atomic P on Rh(211) | rev-vdW-DF2 | shortest bond from adsorbate P to surface Rh 2.31 Å